compound; space group; functional; remark; specific surface energy [J m-2]
Ag2CdGeTeSe3(001); Cm; r²SCAN+rVV10; may be polar; 0.83